Calculated properties

Crystal  Space group  Case  Method  Remark  Result
ZrSiC2(11-20) surface  P3m1  6.6 Å thick  PBEsol  -  ionization energy 3.9 eV
zircon-type lutetium phosphate(110) surface  I4_1/amd  9.6 Å thick  PBE  -  ionization energy 7.5 eV
InAlN2  P3m1  neutral In interstitial, 36-atom cell  PBE  -  calculated energy gap between occupied and unoccupied states 0.000 eV
Si5GeN8  Pm  -  MACE-MPA-0+D3(BJ) (machine-learned potential)  -  cell volume per atom 11 Å^3/atom
Na3Ag2Cl5  C2/m  (100) surface, 5.7 Å film  SevenNet-l3i5+D3(BJ) (machine-learned potential)  -  γ_surf 0.6 J m⁻²
monoclinic yttrium niobate(110) surface  -  4.8 Å thick  optB88-vdW  -  EA 2.6 eV
rock-salt HfN  Fm-3m  (110) surface, 12.7 Å film  BLYP  -  mean density of states in a window of roughly ±0.2 eV centred on E_F 0.437 states/eV per atom
MnCoAlSi  F-43m  -  PBE  doubtful  mean density of states in a window of roughly ±0.2 eV centred on E_F 0.724 states/eV per atom
ScSbSeTe2  R3m  2D slab, number of layers: 1  optB88-vdW  -  calculated bandgap energy 1.0 eV
CoAg(11-20) surface  P-6m2  4.0 Å thick  PBE  -  mean density of states in a window of roughly ±0.2 eV centred on E_F 0.993 states/eV per atom; spin polarization near the Fermi level -63.10 %; highest spin moment of any atom 1.958 μB
TaSn2S5Te  -  sheet  PBE  -  mean density of states in a window of roughly ±0.4 eV centred on E_F 0.229 states/eV per atom
zinc metastannate  C2/m  -  PBE  -  cell volume per atom 14 Å^3/atom